Computed values

Within DFT (PBE), VCr2Si6 (space group I4/mmm) is found to have a bulk modulus K of 187 GPa.
Cr4Pt3CeO12 (space group Im-3) was studied in r2SCAN+U, where its bulk modulus K equals 228 GPa.
Within r2SCAN meta-GGA, ZnAu2LaGe (space group I4mm) is found to have a bulk modulus K of 99 GPa.
Nb2LiKO6 (space group P-3) was studied in r2SCAN+rVV10, where its bulk modulus K equals 58 GPa.